Calculated properties

formula, symmetry, theory, magnetic moment [μB per atom]
Fe12BP5, "P-62m, hexagonal", r2SCAN, 1.24
BiAuO2, C2/m, r2SCAN, 0.00